Simulation summary

Compound; Symmetry; Case; Method; Remark; Result
Cu3AsS3Se; Cm; -; r2SCAN meta-GGA; -; mean density of states in a window of roughly ±0.4 eV centred on EF 0.230 states/eV per atom
(110) H6Rb3Rh surface; Fm-3m; t_film = 9.1 Å; MS0; -; surface energy per unit area 0.40 J m-2
GaGe2Pd8; Immm; -; HSE06 hybrid DFT; -; calculated VBM–CBM gap 0.00 eV
Ca4CoNiO6; C2/m; -; rigid-ion Morse (force field); doubtful: it relaxed to a cell whose proportions differ from the given one's by over 8%; "polycrystalline shear wave velocity 3.481 km/s; Debye temperature ΘD from the average sound velocity 496.1 K"